We ran r²SCAN on a neutral P vacancy (site 3 of 4) in Al5P4As (space group Cm) (50-atom cell, from the pure elements) and found that its formation enthalpy is 4.85 eV.
We ran PBEsol on neutral V_Cu in Pd₃CuZn₂ intermetallic (space group P4/mmm) (24-atom supercell, elemental reference states) and found that its formation enthalpy is 1.05 eV.